Within rMS-RPBEl, ordered MnFe2Sn0.5Si0.5 [P4/nmm, No. 129] (2 + 2 superlattice) is found to have a net magnetic moment μ of 0.80 μB/atom.

Within GGA-PBEsol, Mo2CoNi [I4/mmm, No. 139] is found to have a net magnetic moment μ of 0.12 μB/atom.